Q: What does r2SCAN+U give for Ba3 O9 Ti4 (C2)?
A: The magnetic moment per atom is 0.0 μ_B/atom.

Task: estimate the r2SCAN meta-GGA result for Co6 Ni1 Pt5 (Immm).
Answer: magnetic moment per atom 1.2 μ_B/atom

Task: estimate the r2SCAN meta-GGA result for Mn (Cmcm).
Answer: magnetic moment per atom 0.0 μ_B/atom

Q: What does r2SCAN meta-GGA give for N2 Ni1 Sr2 (I4/mmm)?
A: The magnetic moment per atom is 0.0 μ_B/atom.

Q: What does r2SCAN meta-GGA give for B1 Mg1 Pt1 Rh2 (P4/mmm)?
A: The magnetic moment per atom is 0.1 μ_B/atom.

Q: What does r2SCAN meta-GGA give for Ag1 Bi2 O6 Ru1 (R3)?
A: The magnetic moment per atom is 0.0 μ_B/atom.

Q: What does r2SCAN meta-GGA give for Cu1 Ni1 V2 (P4/mmm)?
A: The magnetic moment per atom is 0.0 μ_B/atom.

Q: What does r2SCAN meta-GGA give for Hf5MnCo6 (Immm)?
A: The magnetic moment per atom is 0.8 μ_B/atom.

Q: What does r2SCAN+rVV10 give for Gd4OsBr4 (C2/c)?
A: The magnetic moment per atom is 0.0 μ_B/atom.

Task: estimate the r2SCAN+U result for RbLiCu2(SO4)2(OH)·H2O (Cm).
Answer: magnetic moment per atom 0.1 μ_B/atom

Q: What does r2SCAN meta-GGA give for Ga1 Sn2 Y8 (C2/m)?
A: The magnetic moment per atom is 0.0 μ_B/atom.

Task: estimate the r2SCAN+U result for potassium hexafluorochromate(IV) (P63mc).
Answer: magnetic moment per atom 0.2 μ_B/atom

Q: What does r2SCAN meta-GGA give for Co2 Gd1 Si2 (I4/mmm)?
A: The magnetic moment per atom is 0.0 μ_B/atom.

Q: What does r2SCAN+rVV10 give for FrNpS2 (P63/mmc)?
A: The magnetic moment per atom is 0.0 μ_B/atom.

Task: estimate the r2SCAN meta-GGA result for In1 Sr5 Zn2 (I4/mcm).
Answer: magnetic moment per atom 0.0 μ_B/atom

Q: What does r2SCAN+U give for O4 Pu1 Ra1 (Pbcm)?
A: The magnetic moment per atom is 0.3 μ_B/atom.

Q: What does r2SCAN+rVV10 give for K2AgPu2S6 (C2/m)?
A: The magnetic moment per atom is 0.6 μ_B/atom.

Q: What does r2SCAN+U give for BaYCrO4 (Pnma)?
A: The magnetic moment per atom is 0.0 μ_B/atom.

Task: estimate the r2SCAN+rVV10 result for C22H24N2NiO8 (P-1).
Answer: magnetic moment per atom 0.0 μ_B/atom

Q: What does r2SCAN+rVV10 give for Li1 S4 Sn1 U1 (Imma)?
A: The magnetic moment per atom is 0.2 μ_B/atom.

Q: What does r2SCAN meta-GGA give for Pd2PtAu (R-3m)?
A: The magnetic moment per atom is 0.2 μ_B/atom.

Task: estimate the r2SCAN+rVV10 result for Cs1 La1 Mn1 Te3 (Cmcm).
Answer: magnetic moment per atom 0.0 μ_B/atom

Task: estimate the r2SCAN+U result for C2 Fe1 Mg1 O6 (P-1).
Answer: magnetic moment per atom 0.0 μ_B/atom

Task: estimate the r2SCAN meta-GGA result for Ba3 In4 (Immm).
Answer: magnetic moment per atom 0.0 μ_B/atom